Simulation summary

Ir4GeSi [P4/mmm], at the lattice parameters of Ni4GeSi by MACE-MPA-0 (machine-learned potential) (remark: doubtful: it relaxed to a cell whose proportions differ from the given one's by over 8%; without LO-TO splitting) → highest optical phonon frequency at Γ 489 cm⁻¹
V3WAl2C2 [P3m1] by PBEsol → lowest optical phonon frequency at Γ (imaginary shown as negative) 90.42 cm⁻¹, phonon-limited basal-plane resistivity at 300 K 12.74 μΩ cm, electron-phonon coupling strength λ 0.268, 300 K electron mean free path 7.924 nm
Ti4Ni4In2BiSb [I-4] by GW (G₀W₀@r2SCAN) → calculated band-gap energy 0.8 eV
NaSr2SbO [P4/mmm] by vdW-DF-C09 → lowest optical phonon frequency at Γ (imaginary shown as negative) 82.68 cm⁻¹
Hg2SnSiP4 [I-4] by r²SCAN (remark: doubtful) → average lattice thermal conductivity at 300 K 2.412 W/mK, c-axis lattice thermal conductivity at 300 K 2.068 W/mK, directionally averaged lattice thermal conductivity at 300 K without isotope scattering 2.440 W/mK
PdNi3Ge2 [P4mm] by PET-OMat-S (machine-learned potential) → lowest optical phonon frequency at Γ (imaginary shown as negative) 88.04 cm⁻¹
Pb2CdSnTe4 [R3m], uniaxial [0001] strain of -1% by SevenNet-l3i5 (machine-learned potential) → strain energy 0.369 meV/atom, uniaxial stress σ (positive in tension) -0.356 GPa
ScAgGa2 [Fm-3m] by PBEsol → compression modulus 89 GPa